DFT results

At the ωB97M-V//r2SCAN+rVV10 level, the reaction Al* + Hhfac(g) → Al(hfac)* + H* (on O) at a top Al atom (originally bonded to 3 O) on bare amorphous Al2O3 (1.11 nm² cell) (remark: not checked against measurements; one patch of a glass that a learned potential made) shows a ΔE_rxn for the ligand-uptake step of -3.14 eV.
According to LAK on r2SCAN geometries, an H atom (of a hydroxyl; nearest O at 0.972 and 2.37 Å; its O has In at 2.13 Å (which has 6 O), In at 2.13 Å (5 O)) at interstitial H (charge +1; as a hydroxyl; nearest metals In at 2.6 Å, In at 2.7 Å, Zn at 2.8 Å, Zn at 3.0 Å and In at 3.1 Å) in low-density amorphous InGaZnO4 (5.53 g/cm³) (remark: such values missed their lab check, which had only other elements; a learned potential made the glass) has a nuclear quadrupole coupling constant C_Q of ²H of 0.281 MHz and an electric-field-gradient (EFG) asymmetry η of 0.07.
At the HSE06 on r2SCAN geometries level, the undissociated 60° dislocation in GaSb (space group F-43m, cubic) (Burgers vector 1/2⟨110⟩, line along ⟨110⟩, glide plane (111), core structure: glide set, with a 5/7 ring and a single period, dipole array with cores 21 Å apart) (remark: this method missed its lab check) shows a HOMO position above bulk Ev, both cores considered, bulk bandgap 0.78 eV of 0.14 eV and a LUMO energy above the bulk valence-band edge, both cores considered, with a bulk bandgap of 0.78 eV of 0.54 eV.
According to transition-state theory on CCSD(T)//PBE0-D3(BJ), the gas-phase reaction GaH2(iPr) → GaH3 + propene (remark: not checked against measurements) has a log10 of the high-pressure-limit rate constant in s⁻¹ at 200 °C of -2.2, a log10 of the high-pressure-limit rate constant in s⁻¹ at 300 °C of 0.4 and a log10 of the high-pressure-limit rate constant in s⁻¹ at 400 °C of 2.3.
According to RPBE ΔSCF on r2SCAN+rVV10 geometries, a surface Ti atom (bonded to 5 N, and to C of the adsorbate; level with the adsorbate-free surface's top heavy atom; one of 2 alike) beside intact adsorbed hexafluorobutadiene on bare TiN(100) (coverage 0.86 per nm²) (remark: its lab check passed, but had no case like this; partly dissociated, with a bond stretched by over 18%; at best metastable, as a reacted form is lower) has an EB(Ti 2p3/2) − EB(substrate Ti 2p3/2) of 0.13 eV.
According to ωB97M-V without VV10//ωB97X-D3(BJ), gaseous GaMe2(OtBu) (name: (tert-butoxo)dimethylgallium) (remark: not checked against measurements) has a static isotropic electronic polarizability α_iso of 16.1 Å3.
According to ωB97M-V//ωB97X-D3(BJ), the Co(CO)3⁻ + CO channel of dissociative attachment to Co(CO)4 in the gas phase (remark: not checked against measurements; the double hybrid and the other functionals disagree) has a 0 K thermochemical threshold energy of -0.20 eV.
At the DFT-r2SCAN level, C on Si's site next to interstitial H in beta-Si3N4 (space group P63/m) (charge -1) (remark: such values missed their lab check) shows a N 1s EB(defective) − EB(pristine) in the initial-state picture for an atom 4.3 Å from the defect centre of -0.74 eV, a N 1s binding-energy shift from the defect-free crystal in the initial-state approximation (average of 2 atoms 5.2 Å from the defect center) of -0.77 eV and a N 1s EB(defective) − EB(pristine) in the initial-state picture for an atom 5.5 Å from the defect centre of -0.89 eV.
At the rev-vdW-DF2 level, boron replacing one ruthenium atom in the topmost atomic plane of the aluminum/ruthenium-terminated (110) surface of RuAl (B relaxes off the site) shows a B z-coordinate relative to the top atoms of the clean slab (positive towards vacuum) of -0.48 Å, a shift of B from its lattice site of 1.31 Å, a shortest B–Ru distance of 2.00 Å, a shortest B–Al distance of 2.12 Å, a QTAIM charge of B of -0.71 e and a largest shift in a host atom's position of 0.59 Å.
At the LAK on r2SCAN geometries level, an In atom (bonded to 5 O; 3.43 Å from the defect) at interstitial H (charge +1; as a hydroxyl; nearest metals In at 2.5 Å, In at 2.6 Å, In at 2.7 Å, In at 2.9 Å and In at 3.1 Å) in amorphous 10:1:1 indium-gallium-zinc oxide (remark: such values missed their lab check, which had only other elements; a learned potential made the glass; includes a lasting rearrangement of the glass; the sign means little, as η is near 1) shows a ¹¹⁵In C_Q of 353 MHz.
According to RPBE ΔSCF on r2SCAN+rVV10 geometries, a surface Ru atom (bonded to 9 Ru, and to Cl of the adsorbate; level with the adsorbate-free surface's top heavy atom; one of 9 alike) beside reacted GeCl4 (split into ClGe (on Ru) and 3 × Cl (on Ru)) on bare Ru(0001) (coverage 0.99 per nm²) (remark: its lab check passed, but had no case like this; other products may be lower) has a binding energy of the Ru 3d5/2 photoemission line (zero at the Fermi level, calibrated using one measured line) of 279.77 eV and an EB(Ru 3d5/2) − EB(substrate Ru 3d5/2) of -0.23 eV.
At the DFT-r2SCAN level, the C40 NbSi2(0001) / 4 atomic planes of hcp Ru(0001) / C40 NbSi2(0001) junction (listed from the bottom up, matched at 1:3:1 surface cells, strained by up to 1.6%, close-packed rows parallel) (remark: an idealized interface) shows an interlayer spacing (between the lower NbSi2 and the Ru) of 2.11 Å, a minimum interatomic distance d_min(Si–Ru) from the lower NbSi2 slab to the Ru layer of 2.37 Å and a minimum interatomic distance d_min(Nb–Ru) from the lower NbSi2 slab to the Ru layer of 2.67 Å.
According to r2SCAN+rVV10, a 3-atom Co cluster on bare β-Mo2N(001) (lowest form found, unreacted with the surface) (remark: this method missed its lab check; rests on an intact structure that is metastable against reacting with the surface; the slab's magnetism may be an artefact; its magnetic state differs between methods; the reference is hcp Co, though this method puts fcc lower) has a formation energy per metal atom (reference: bulk metal) of 0.90 eV.
At the scalar-relativistic r2SCAN level, an isolated S⁰–Tc⁰ atom pair (lowest electronic state found, the interaction energy over the bare nuclei's repulsion) (remark: not checked against measurements; r2SCAN's free Tc atom has a configuration that isn't the lowest in CCSD(T)) shows a screening function at r = 1.5 Å of 0.000969, a screening function at r = 1.6 Å of 0.000341, a screening function at r = 1.8 Å of -0.000525 and a screening function at r = 2 Å of -0.000922.
At the rev-vdW-DF2//r2SCAN+rVV10 level, the etch step *ReCl2 + *Cl → ReCl3(g) (the Re is an adatom, and takes Cl from the terrace) on (0001) surface of rhenium carrying 1.0 Cl per nm² on the terrace (1.05 nm² cell) (remark: not checked against measurements; the open-shell product is less sure) shows a ΔE to the separated products of 6.44 eV and an E_des of the gaseous product of 5.42 eV.
At the PBEsol on HSE06 geometries level, a pair made of an O interstitial and an O interstitial in alpha-quartz SiO2 (charge +1, spin 1/2, about C2 symmetry, nucleus: Si with 4 O at 1.60 to 1.62 Å, 3.59 Å from the atom with the most spin, mean of 2 alike) shows a site spin magnetisation (Voronoi-cell integration) of 0.000 electrons.